First-principles data

| compound | theory | shortest bond from adsorbate Rh to surface Rh [Å] | shortest bond from adsorbate O to surface Rh [Å] | Rh-O bond length within the adsorbate [Å] |
|---|---|---|---|---|
| RhO adsorbed on Rh(111) | rev-vdW-DF2 | 2.44 | 1.99 | 1.97 |